When Co15 Fe1 Ni4 (space group P4/mmm, no. 123) is calculated with PET-OMat-S (machine-learned potential), the bulk modulus is 180 GPa.